Sr2SnPbSi (Pm) (-2.4% biaxial strain in the (010) plane) was studied in optB88-vdW, where its computed energy gap equals 0.00 eV.